Calculated properties

| Formula | Space group | System | Method | Result |
|---|---|---|---|---|
| Hg3ZnSe4 | R3m | +2% biaxial strain in the (11-20) plane, other dimensions held | DFT-PBEsol | lowest optical phonon at the zone centre (negative if imaginary) 22.17 cm⁻¹ |
| Mg2HgZn2Se5 | R3m | +1% uniaxial strain along [11-20] | MVS | computed band gap 1.89 eV |